DFT results

* NiIBr, nanosheet: DFT (PBE) (remark: doubtful) conduction band minimum below the vacuum level 4.6 eV
* InGaS2 in P63mc, sheet, 2 layers: DFT-LDA (remark: doubtful) conduction band minimum below the vacuum level 5.3 eV
* Ga4Se3S in P3m1, trigonal, Zn incorporated on the Ga sublattice (site 1 of 4), 1 in 16: PBE+D3(BJ) energy of substitution 0.8 eV
* Al4AsSb2P in Pm, monoclinic: r2SCAN meta-GGA calculated width of the largest electronic gap close to E_F 0.836 eV, calculated occupied-unoccupied gap 0.836 eV
* Hf2TaNbC4 in P2/m: DFT (PBEsol) density of electronic states g(E) within roughly 0.4 eV on either side of the Fermi level 0.288 states/eV per atom
* InGaS3 in R3c, rhombohedral, neutral S interstitial, 30-atom cell, from the pure elements: DFT (PBEsol) (remark: doubtful: it includes the strain energy of another functional's geometry) energy of formation 0.6 eV
* SnSiO4(010) surface in Cmmm, orthorhombic, 12.9 Å film: DFT (PBE) ionization energy 7.2 eV
* TaNbO5 in P2_1/m, monoclinic: DFT (PBE) calculated electronic band gap 2.1 eV
* WMoS3Se in P3m1, Bi substituting for W, 1 in 4: PBE+D3(BJ) energy of substitution 5.8 eV
* cubic aluminum arsenide: DFT (PBE) static dielectric constant 12 [measured: static permittivity 10.06 (zincblende)]
* InAlAsSb in P3m1, Ge substituting for Sb, 1 in 9: DFT (PBEsol) (remark: doubtful: it includes the strain energy of another functional's geometry) energy of substitution 0.1 eV
* H2NiO2 in P-3m1, trigonal, nanosheet, 1 layer: DFT-LDA conduction band minimum below the vacuum level 1.1 eV
* In (indium), thin film exposing the (001) face, about 13 Å thick, with Mo for the outermost In: DFT (PBE) work function φ 4.2 eV
* Fe3Ni2 in Fmmm, (010) surface, 5.6 Å film: DFT (PBEsol) average nearest-neighbor distance ⟨d_NN⟩ 2.395 Å, z_max − z_min of the slab's atomic positions 3.818 Å, shortest interatomic distance 2.360 Å
* ZrNbC2 in R-3m, rhombohedral, neutral Nb-on-Zr antisite, 28-atom cell, from the pure elements: DFT (PBEsol) energy of formation 0.8 eV
* WMo(010) surface in Cmmm, orthorhombic, 9.0 Å film: WC (remark: doubtful: it includes the strain energy of another functional's geometry) surface energy γ 3.4 J/m²
* SnPb2Mg3Se6(010) surface in C2/m, monoclinic, 18.5 Å film: revTPSS conduction band minimum below the vacuum level 3.5 eV
* TiMoS4 in P-6m2, neutral Mo-on-S antisite (next to 3 Mo), 24-atom cell, from the pure elements: rev-vdW-DF2 energy of formation 3.8 eV
* Hf4TiSe10 in C2/m, Bi substituting for Hf (site 2 of 2), 25% Bi: DFT-LDA density of electronic states g(E) within roughly 0.4 eV on either side of the Fermi level 0.226 states/eV per atom
* BaSrPt2As2 in P-3m1, trigonal, neutral Ba-site vacancy, 24-atom cell: DFT (PBEsol) (remark: doubtful) density of electronic states g(E) within roughly 0.4 eV on either side of the Fermi level 0.636 states/eV per atom
* rutile titanium dioxide(110) surface in P4_2/mnm, tetragonal, 9.9 Å film: Buckingham (force field) surface energy γ 1.8 J/m² [measured: TiO2 (rutile, P42/mnm): mean surface energy 2.2 J/m² (calorimetry)]
* SnBiSbTe4 in R3m, rhombohedral, nanosheet, 1 layer: DFT-LDA formation energy -0.2 eV per atom
* SnPbZrTiO6 in R3m, rhombohedral: LDA+U calculated electronic band gap 2.2 eV
* Sc2Sb2SeTe5(010) surface in Cm, monoclinic, 4.0 Å film: DFT (PBE) ionization energy 4.9 eV